DFT results

Compound, Symmetry, Theory, Electron effective mass m* [m0]
SnBiO2Cl, I4mm, TM, 0.30